Computed values

r2SCAN+U+rVV10 run on Cl6MnNb in P-31c, no. 163 finished: density = 2.97 g/cm³, energy above competing phases = 42 meV/atom